r2SCAN meta-GGA predicts that an added boron atom in amorphous Ta36Si14N50 (in one cell, at the most stable site, with nearby atoms N 1.44, N 1.52, N 1.53, Si 2.19, Ta 2.58, Ta 2.71, Ta 2.95 Å away) (remark: a learned potential made the glass) has a lowest of the three normal-mode frequencies of boron in a rigid host of 437 cm-1, an intermediate of the three vibrational eigenfrequencies of the B atom in a static host of 852 cm-1 and a boron vibrational wavenumber in the fixed host (highest of three modes) of 999 cm-1.

r2SCAN+rVV10 predicts that one NO molecule in amorphous SiO2 of low density (remark: not checked against measurements; the glass is a bond-switching model; the search can miss sites where the gas takes an electron or reacts; in some cells what the saddle joins is unconfirmed, or the top is approximate, as no saddle converged) has a permeation energy barrier ΔE_perm (top of the easiest pathway through the glass, with the free gas as zero), median value for 5 cells of -0.18 eV, a ZPE-corrected Ea for permeation (energy maximum on the lowest-barrier route through the amorphous solid, relative to the free gaseous permeant, median of 5 cells) of -0.17 eV, a median of ETS − E_min for diffusion over 5 cells (TS: highest point of the easiest path through the glass, min: lowest-energy site) of 0.14 eV and a diffusion barrier including zero-point energy, from the lowest-energy site to the top of the easiest path through the glass (median over 5 cells) of 0.15 eV.

r2SCAN+rVV10//rev-vdW-DF2 gives the Langmuir–Hinshelwood step SiH4* + F* → SiH3* + HF* on the (0001) surface of Ru precovered with 11.8 F per nm² (lateral cell area: 1.02 nm²) (remark: not checked against measurements; an adsorbed state may be short-lived) a reaction energy at infinite separation of the adsorbed species of -1.06 eV.

optB88-vdW//rev-vdW-DF2 gives the reaction Si2H6* → 2 SiH3* on Si-terminated IrSi(011) (axes b < a < c) precovered with 5.1 F per nm² (lateral cell area: 1.57 nm²) (remark: the same calculation in rev-vdW-DF2 missed its lab check on clean surfaces' barriers; only an estimate, as no saddle converged; further bonds break past the saddle) a reverse activation barrier from the separately adsorbed products of 2.95 eV.

r2SCAN with semicore states gives an O atom (bonded to 3 In at 2.04 to 2.07 Å) in amorphous phase of In-Ga-Zn-O with 2:1:2 cation stoichiometry (undefected host, quenched structure no. 5) (remark: such values missed their lab check; a learned potential made the glass) a ¹⁷O NMR quadrupolar coupling parameter C_Q of 4.51 MHz.

HSE06 on r2SCAN geometries gives a Zn atom (bonded to 4 O and 1 H; to 4 O without the defect; 1.98 Å from the defect) at an O vacancy with one H 2.4 Å away (charge -1; as H on metal; the missing O was bonded to 2 In, 1 Ga and 1 Zn; the metals nearest to the vacant site are In at 1.5 Å, In at 1.8 Å, Zn at 2.6 Å, Ga at 2.9 Å and Zn at 3.7 Å) in amorphous In-Ga-Zn oxide (In:Ga:Zn = 5:1:3) (remark: such values missed their lab check; a learned potential made the glass; it may ionize in a larger cell; metals trap two of the electrons, and in HSE06 such forms are almost never as stable as charge +1; the sign means little, as η is near 1) a nuclear quadrupole coupling constant C_Q of ⁶⁷Zn of 10.9 MHz.

r2SCAN+rVV10//rev-vdW-DF2 predicts that Rh(acac)(cod) adsorbed on Rh(211) precovered with 11.2 B per nm² (1.78 nm² cell, acac: acetylacetonate, cod: 1,5-cyclooctadiene) (remark: the same calculation in rev-vdW-DF2 missed its lab check on clean surfaces; the surface itself rearranges; the clean surface was searched harder than the layer; the slab's lower magnetic state isn't used; it binds differently on the clean surface) has an adsorption energy relative to that on the clean surface (positive = destabilized) of 0.69 eV.

LAK on r2SCAN geometries gives an O atom (bonded to 3 In and 1 Zn; 3.67 Å from the defect) at an O vacancy with one H 3.3 Å away (charge -1; as H on metal; the missing O was bonded to 3 In and 1 Zn; the metals nearest to the vacant site are In at 1.7 Å, In at 2.1 Å, In at 2.5 Å, In at 2.7 Å and Zn at 3.7 Å) in amorphous phase of In-Ga-Zn-O with 3:1:2 cation stoichiometry (remark: such values missed their lab check; a learned potential made the glass; it may ionize in a larger cell; metals trap two of the electrons, and in HSE06 such forms are almost never as stable as charge +1) a ¹⁷O NMR quadrupolar coupling parameter C_Q of -2.57 MHz.

r2SCAN meta-GGA gives (110) cleavage of CuBe [Pm-3m] (interlayer spacing 1.89 Å at the cut, mixed Cu/Be termination on both faces) a bonds cut per unit area of the cleavage plane of 79.2 per nm² and an elastic stiffness C′_33 (x′_3 along the plane normal) of 309 GPa.

harmonic transition-state theory on rev-vdW-DF2 gives the reaction TiCl4* + Al* → TiCl3* + AlCl* on Al-terminated γ-TiAl(110) precovered with 17.5 Al per nm² (lateral cell area: 1.37 nm²) (remark: this method missed its lab check on clean surfaces' barriers; the barrier may be too low, as DFT didn't follow the whole path; DFT didn't follow the whole path; may be too fast, as any rise to the separated fragments isn't counted) a base-10 logarithm of the per-site forward rate constant in s⁻¹ at 200 °C and unit coverages of 10.0, a base-10 logarithm of the per-site forward rate constant in s⁻¹ at 300 °C and unit coverages of 10.6 and a base-10 logarithm of the per-site forward rate constant in s⁻¹ at 400 °C and unit coverages of 11.0.

DFT (PBEsol) predicts that the clean GaN(10-10) surface with an adsorbed Ta_5 cluster (lowest-energy isomer identified, without surface reaction) (remark: the same calculation in r2SCAN+rVV10 missed its lab check; the intact adatom is only metastable; a larger cell may hold a lower, longer shape; rests on an intact structure that is metastable against reacting with the surface) has a binding energy per atom relative to isolated adatoms (positive = bound) of 0.50 eV and an energy to remove one atom from the cluster as an isolated adatom of 0.65 eV.

r2SCAN + one-dimensional multiphonon theory with HSE06 coupling gives carbon substituting for oxygen (C_O) in ordered Hf0.5Zr0.5O2 [Pc] (O site, 2 Hf + 2 Zr neighbours at a mean 2.19 Å, net moment 0 μB at charge +2 and 1 μB at charge +1, metastable form at charge +1) (remark: it has rearranged away from the named sites; one charge is never the lowest (negative U); from an extrapolated curve; near or past the s-wave limit, so it only shows fast capture; such values missed their lab check badly, and real capture can be far faster) a direct MPE electron capture cross section at room temperature (initial charge +2) of 3e-13 cm².

optB86b-vdW on r2SCAN geometries gives hafnium diffusion via vacancies in ruthenium aluminide [Pm-3m] (Al-site substitutional–vacancy pair, vacancy also on the Al site) (remark: the same calculation in r2SCAN missed its lab check; a structure wasn't relaxed in its final electronic state; the vacancy wasn't relaxed in its final electronic state) a Q at fixed vacancy concentration of 3.24 eV.

r2SCAN+rVV10//rev-vdW-DF2 predicts that AlH3(N(CH3)3) adsorbed on Al/Co-terminated CoAl(110) precovered with 6.6 Cl per nm² (0.91 nm² cell) (remark: the same calculation in rev-vdW-DF2 missed its lab check on clean surfaces; the layer rearranges into a higher form than its reference, and a lower one may exist; the slab's lower magnetic state isn't used) has an adsorption energy (negative values indicate binding) of -3.08 eV.

PBE0-D3(BJ) on r2SCAN+rVV10 geometries gives the reaction Al-O + HCl → Al-Cl + H-O of one molecule with one Al-O bond in vitreous Zr2Al2O7 (attack at Al 5-fold coordinated by O, leaving O linked to 2 Al and 1 Zr at 111° and 127° to the reacting bond, one 1.83 Å bond chosen for low product energy) (remark: the same calculation in r2SCAN+rVV10 missed its lab check on reaction energies; a learned potential made the glass; other bonds change too; the search is unsure in glasses with a metal; the molecule splits at another bond first; the attacked bond doesn't fully break) an energy of reaction from the separated gas molecule and glass, negative when energetically favored of -0.32 eV.

harmonic transition-state theory on RPBE//rev-vdW-DF2 gives Mo(cyclo-CCHCHCHCH)* → Mo* + cyclo-CCHCHCHCH* on Mo(110) (remark: an adsorbate's ring lies on the surface, and has nearly left its metal; the saddle has no imaginary mode on a rigid slab) a 200 °C forward rate constant, log10(k/s⁻¹) of 10.9, a 300 °C forward rate constant, log10(k/s⁻¹) of 11.1 and a 400 °C forward rate constant, log10(k/s⁻¹) of 11.3.

r2SCAN-D4//ωB97X-D3(BJ) predicts that the gas-phase dissociative electron attachment e⁻ + NiH(iPr-amd) → NiH⁻ + iPr-amd (iPr-amd: N,N'-diisopropylacetamidinato) (remark: not checked against measurements; a ground state's spin is unsure) has a reaction threshold energy from thermochemistry at 0 K of 2.62 eV.

RPBE//r2SCAN+rVV10 gives the etch reaction CrF3(s) + CH4(g) → CrF2(CH3)(g) + HF(g) of crystalline CrF3 [R-3c] (remark: only r2SCAN+rVV10 has a lab check's verdict) an overall reaction energy, normalised to the number of atoms removed of 3.08 eV.

HSE06 hybrid DFT gives an As• site back-bonded to two Ga and one As, near the interface of Al2O3 grown on As-terminated GaAs(001) (1.6 Å into the GaAs from interface 2, the lower As-terminated (001) face of GaAs against Al2O3, total charge 0, reaction: As-H + H′2 → As-H′ + HH′) (remark: one path at one site in one model; an end point may not be fully relaxed; more than one step, with one saddle converged; the path dips below its end; not checked against measurements) an activation energy for the reverse reaction, Ea,r of 0.83 eV.

ωB97M-V//ωB97X-D3(BJ) gives the gas-phase dissociative ionization e⁻ + Sn(NMe2)2 → Sn(NMe2) + NMe2⁺ (rearranged) + 2 e⁻ (remark: not checked against measurements) a reaction threshold energy from thermochemistry at 0 K of 8.27 eV.

r2SCAN meta-GGA predicts that an In atom (bonded to 4 O; 3.66 Å from the defect) at an O vacancy with one H 2.5 Å away (charge -1; as H on metal; the missing O was bonded to 1 In and 3 Zn; the metals nearest to the vacant site are In at 1.6 Å, Zn at 1.8 Å, Zn at 1.8 Å, Zn at 2.1 Å and In at 3.4 Å) in amorphous indium zinc oxide with an atomic In:Zn ratio of 1:2 (remark: such values missed their lab check, which had only other elements; a learned potential made the glass; it may ionize in a larger cell; metals trap two of the electrons, and in HSE06 such forms are almost never as stable as charge +1) has a ¹¹⁵In quadrupole coupling C_Q (eQV_zz/h) of -260 MHz and an asymmetry parameter of the nuclear quadrupole interaction of 0.24.

HISS predicts that hydrogen interstitial close to the amorphous La2O3/amorphous SiO2 interface (inside the amorphous La2O3 film, 1.6 Å off interface 2, +1 state bonded to 1 lanthanum and 1 oxygen, -1 state bonded to 4 lanthanum) (remark: one site in one model; includes a wider rearrangement of the stack; the H stays a proton, with its electrons on the stack's own atoms; not converged with the cell's size; its depth differs with its charge; the same calculation in HSE06 missed its lab check) has a spacing of the (q/q−1) and (q+1/q) charge transition levels, U_eff = ε(q/q−1) − ε(q+1/q), at q = 0 of -1.94 eV.

HSE06 on r2SCAN geometries predicts that an O atom (neighbours Ga at 1.79 Å (which has 3 O), In at 2.08 Å (5 O), In at 2.13 Å (6 O); 3.31 Å from the defect) at an O vacancy holding one H (charge 0; as H on metal; the missing O was bonded to 1 In, 1 Ga and 2 Zn; nearest metals Ga at 2.0 Å, In at 2.1 Å, Zn at 2.1 Å, Ga at 2.9 Å and Zn at 3.3 Å) in a-InGaZnO4 (cooling rate 3 K/ps) (remark: not checked against measurements; a learned potential made the glass; this form is never the stable one in HSE06) has a ¹⁷O a_iso of -30.0 MHz, a ¹⁷O hyperfine coupling Axx (smallest-magnitude principal value) of -20.1 MHz, an intermediate-magnitude ¹⁷O A-tensor principal component of -20.3 MHz and an oxygen-17 principal hyperfine parameter A of largest magnitude of -49.6 MHz.

rev-vdW-DF2 gives a single P atom adsorbed on the bare (-111) surface of monoclinic HfO2 (remark: not checked against measurements) an energy of adsorption from the free atom (negative for stable adsorption) of -1.996 eV.